First-principles data

triclinic Tl$_2$Te$_3$O$_7$ [P-1] by r²SCANh, of the electrons alone, at long wavelengths → optical anisotropy Δn 0.257, refraction index 2.110